Simulation summary

[SCAN] BiNbTe3Se (Pmn21) (remark: doubtful: it includes the strain energy of another functional's geometry): alloy formation enthalpy from the Pmn21 parent compounds BiNbTe4 and BiNbSe4 = 13.98 meV per atom